Computed values

Task: estimate the revTPSS result for rutile-type osmium dioxide.
Answer: spin magnetic moment μS on the osmium atom 0.00 μ_B

Task: estimate the RPBE result for RbOs2O6 [Fd-3m].
Answer: spin magnetic moment μS on the osmium atom 0.00 μ_B